Calculated properties

Within MACE-MPA-0 (machine-learned potential), Ta₂VS₆ (space group P3̄1m, trigonal) (remark: doubtful: it includes the strain energy of another functional's geometry) is found to have an energy of formation of -0.98 eV per atom. Within r2SCAN meta-GGA, ZrGeSi₂O₈ (space group Pm, monoclinic) is found to have an energy of formation of -2.72 eV per atom. Ba₂Si₃O₈ (space group P2₁, monoclinic) (biaxially strained by +0.75% in the (001) plane) was studied in HSE06 hybrid DFT, where its calculated smallest direct gap equals 6.252 eV. Within r2SCAN meta-GGA, Mo4Ru3Al (space group Pmmm) is found to have a volume of 14.9 Å³ per atom. Within v2-sregTM, NaAlS₂ (space group R3̄m, rhombohedral) is found to have a mean electron mass of 0.25 electron masses. Within r2SCAN+D3(BJ), C₁₄H₁₂O₈S₄ (space group P1̄, triclinic) (+2.4% axial strain in the [100] direction) (remark: doubtful: the result may have an error that comes from the set-up or the analysis) is found to have a mean electron mass of 3.45 electron masses. Within r2SCAN meta-GGA, KRbLiHgF₆ (space group I4̄m2, tetragonal) is found to have a density of states within about 0.4 eV of the Fermi level of 0.456 states/eV per atom. FeCo₅Al₄ (space group P4/mmm, tetragonal) was studied in mBEEF, where its density of states within about 0.2 eV of the Fermi level equals 0.235 states/eV per atom, its spin polarisation near the Fermi level equals 49.45 % and its largest spin moment on one atom equals 2.987 μB. Y₆N₅F (space group C2/m, monoclinic) (biaxially strained by +2% in the (001) plane) was studied in DFT (PBEsol), where its volume equals 14.7 Å³ per atom. Within DFT-LDA, Mn4SiC2As (space group P-6m2) (remark: not the ground state; doubtful) is found to have an elastic constant C44 of 70.28 GPa, a magnetocrystalline anisotropy (positive for an easy axis) of 0.005 meV/atom, a magnetocrystalline anisotropy per volume (positive for an easy axis) of 0.080 MJ/m³, an orbital moment of the most magnetic element of -0.001 μB, a Poisson's ratio (Hill average) of 0.342 and a longitudinal speed of sound in a polycrystal of 6.506 km/s. MnPtO₃ (space group R3̄, rhombohedral) was studied in MACE-MPA-0 (machine-learned potential) (remark: without LO-TO splitting), where its top optical phonon equals 571 cm⁻¹. Pd₂TeSeS₂ (space group P1, triclinic) (P1 ordered phase, 44% dissimilar pairs) was studied in PET-MAD-S 1.6 (machine-learned potential), where its transverse speed of sound in a polycrystal equals 1.836 km/s and its elastic Debye temperature equals 213.6 K. Within DFT-LDA, Mn₄CoPtNi₄ (space group P4/m, tetragonal) (biaxially strained by +3% in the (001) plane) (remark: not the ground state) is found to have a density of states within about 0.2 eV of the Fermi level of 1.150 states/eV per atom, a spin polarisation near the Fermi level of 25.75 % and a largest spin moment on one atom of 2.979 μB. 15R-ZnS (-1.5% axial strain in the [0001] direction) was studied in r2SCAN meta-GGA, where its hole mass (harmonic mean over directions) equals 0.448 m_e, its energy relative to the unstrained cell equals 1.987 meV/atom and its uniaxial stress, positive in tension equals -1.994 GPa. In the lab, unstrained ZnS (phase not stated) shows a hole mass of 0.59 m_e. Within DFT-LDA, MgPb₃S₄ (space group C2/m, monoclinic) (remark: doubtful: it includes the strain energy of another functional's geometry) is found to have an energy of formation of -0.80 eV per atom. SnCl3Br (space group Pmn21) was studied in DFT-LDA, where its calculated smallest direct gap equals 2.965 eV. MoNi₅Si₆ (space group P4mm, tetragonal) was studied in r2SCAN meta-GGA, where its energy of formation equals -0.36 eV per atom. SiTe (space group Cmc21) (started as P21) was studied in r2SCAN+rVV10, where its volume equals 28.7 Å³ per atom. As₂SO₂ (space group P1, triclinic) (P1 ordered phase, 56% dissimilar pairs) was studied in rev-vdW-DF2, where its energy of formation equals -0.88 eV per atom. ZrMoSe₄ (space group P2/m, monoclinic) was studied in HSE06 hybrid DFT, where its calculated band gap equals 0.00 eV. Within PET-OMat-S (machine-learned potential), Ba₂In₇Sn (space group P4̄m2, tetragonal) is found to have an energy of formation of -0.37 eV per atom. Within r2SCAN meta-GGA, AgAu₂Fe₄ (space group Cmmm, orthorhombic) is found to have a density of states within about 0.2 eV of the Fermi level of 0.671 states/eV per atom, a spin polarisation near the Fermi level of -59.14 % and a largest spin moment on one atom of 2.857 μB. Within r2SCAN-L, ScNbRu (space group Pmmm, orthorhombic) is found to have a density of states within about 0.4 eV of the Fermi level of 0.817 states/eV per atom. Within HSE06+BSE, Zn₄P₆N₁₂S (space group I4̄3m, cubic) is found to have a refractive index at 589 nm with excitons of 2.143.